Calculated properties

Crystal	Symmetry	Case	Functional	Result
CeAuSn	P63/mmc	197Au Mössbauer resonance	DFT-r2SCAN	quadrupole splitting ΔEQ of Au 3.60 mm/s; principal EFG component Vzz at the Au site 34.0 ×10²¹ V/m²; gold electric field gradient (EFG) asymmetry parameter 0.00
In2IrO6	Pnnm	193Ir Mössbauer spectrum	DFT-r2SCAN	quadrupole splitting ΔEQ of Ir -3.39 mm/s; principal EFG component Vzz at the Ir site -21.9 ×10²¹ V/m²
Mg4AuSn2	Cmmm	197Au Mössbauer spectrum	DFT-r2SCAN	quadrupole splitting ΔEQ of Au -1.95 mm/s; principal EFG component Vzz at the Au site -17.4 ×10²¹ V/m²; gold electric field gradient (EFG) asymmetry parameter 0.58
Y4IrIn3	P4/mmm	193Ir Mössbauer resonance	DFT-r2SCAN	quadrupole splitting ΔEQ of Ir 1.16 mm/s; principal EFG component Vzz at the Ir site 7.50 ×10²¹ V/m²; iridium electric field gradient (EFG) asymmetry parameter 0.00
Cm6IrCl11	C2/m	193Ir Mössbauer resonance	r²SCAN+rVV10	quadrupole splitting ΔEQ of Ir 16.45 mm/s; principal EFG component Vzz at the Ir site 107 ×10²¹ V/m²; iridium electric field gradient (EFG) asymmetry parameter 0.08
NaTlAu2Te2	P-3m1	197Au Mössbauer resonance	r²SCAN+rVV10	quadrupole splitting ΔEQ of Au 3.65 mm/s; principal EFG component Vzz at the Au site 34.4 ×10²¹ V/m²; gold electric field gradient (EFG) asymmetry parameter 0.00
AuAlS2	C2	197Au Mössbauer spectrum	DFT-r2SCAN	quadrupole splitting ΔEQ of Au -5.14 mm/s; principal EFG component Vzz at the Au site -47.1 ×10²¹ V/m²; gold electric field gradient (EFG) asymmetry parameter 0.41
La2Au2Sn	P4/mbm	197Au Mössbauer resonance	DFT-r2SCAN	quadrupole splitting ΔEQ of Au 2.32 mm/s; principal EFG component Vzz at the Au site 21.5 ×10²¹ V/m²; gold electric field gradient (EFG) asymmetry parameter 0.33
Ba8Ag3Au2	Cmmm	197Au Mössbauer resonance	DFT-r2SCAN	quadrupole splitting ΔEQ of Au 0.58 mm/s; principal EFG component Vzz at the Au site 5.14 ×10²¹ V/m²; gold electric field gradient (EFG) asymmetry parameter 0.66
Ca2IrAuC	P4/mmm	197Au Mössbauer resonance	DFT-r2SCAN	quadrupole splitting ΔEQ of Au 0.57 mm/s; principal EFG component Vzz at the Au site 5.42 ×10²¹ V/m²; gold electric field gradient (EFG) asymmetry parameter 0.00
Mg17IrAl11	Cm	193Ir Mössbauer resonance	DFT-r2SCAN	quadrupole splitting ΔEQ of Ir -0.57 mm/s; principal EFG component Vzz at the Ir site -3.67 ×10²¹ V/m²; iridium electric field gradient (EFG) asymmetry parameter 0.05
Ca2Au3Bi	P6/mmm	197Au Mössbauer resonance	DFT-r2SCAN	quadrupole splitting ΔEQ of Au 3.36 mm/s; principal EFG component Vzz at the Au site 31.3 ×10²¹ V/m²; gold electric field gradient (EFG) asymmetry parameter 0.28